Calculated properties

A surface O atom (bonded to H and Zn, and to Ga of the adsorbate; accepting an H bond from O; 0.1 Å above the adsorbate-free surface's top heavy atom) beside the adsorbed product of the step O-H* + GaMe3 → O-GaMe2* + CH4 on ZnO(10-10) (wurtzite), hydroxylated, with 3.0 terminal OH/nm², 3.0 bridging OH/nm² and 3.0 H2O/nm² (adsorbate coverage of 0.75 per nm²) was studied in r²SCAN+rVV10 (remark: the product may have lower forms), where its d(O–H) equals 0.97 Å, its d(O–Zn) equals 1.97 Å, its d(O–Ga_ads) equals 2.02 Å and its d(H···A) of the H-bond accepted from O equals 1.90 Å.
An O atom (bonded to 3 In and 1 Zn; 3.51 Å from the defect) at interstitial H (charge -1; as a hydroxyl; nearest metals Zn at 2.3 Å, In at 2.5 Å, Zn at 2.5 Å, Zn at 2.7 Å and In at 3.0 Å) in amorphous In-Zn oxide (In:Zn = 1:1) was studied in HSE06 on r²SCAN geometries (remark: such values missed their lab check; a learned potential made the glass; it may ionize in a larger cell; metals trap two of the electrons, and in HSE06 such forms are almost never as stable as charge +1; includes a lasting rearrangement of the glass), where its C_Q (e²qQ/h) of ¹⁷O equals -3.28 MHz.